DFT results

crystal  symmetry  case  theory  remark  effective mass of electrons [mₑ]
Ge3Si  No. 12  -  r²SCAN  doubtful  0.23
double perovskite Ba2MgMoO6  -  -  EV93  -  1.18
Al4Se4TeS  No. 25  -3% isotropic strain within the (100) plane  r²SCAN  doubtful  0.36
cadmium metastannate  No. 148  at 10 GPa  PBEsol  -  0.19
Ca4SnGeTe6  No. 12  -  revTPSS  doubtful  0.13
LuTaO4  Cmc21  +2% uniaxial strain along [001]  r²SCAN  -  1.59
Ge2HfCl7F  No. 8  -  r2SCAN+rVV10  doubtful  0.67
C2H6Hg  P21/c  at 1 GPa  r2SCAN+rVV10  -  0.99